DFT results

RPBE ΔSCF on r2SCAN+rVV10 geometries run on clean TiN(100) surface, surface Ti atom (bonded to 5 N, and to N of the adsorbate; 0.2 Å below the adsorbate-free surface's top heavy atom) beside reacted trisilylamine (rearranged), surface coverage 0.86 nm⁻² (remark: its lab check passed, but had no case like this; its calibration, in a metal, may not carry over; other products may be lower) finished: core-level Ti 2p3/2 binding energy (from the Fermi level, calibrated to one measured line) = 454.63 eV
PBEsol ΔSCF on r2SCAN+rVV10 geometries run on bare C54-TiSi2(001), surface Ti atom (bonded to 8 Si, and to Cl of the adsorbate; 0.1 Å above the adsorbate-free surface's top heavy atom; one of 3 alike) beside intact adsorbed BCl3, coverage 0.64 per nm² (remark: its lab check passed, but had no case like this; the thin slab distorts; the surface is metastable, as it has a lower form; its calibration, in a metal, may not carry over) finished: core-level Ti 2p3/2 binding energy (from the Fermi level, calibrated to one measured line) = 453.97 eV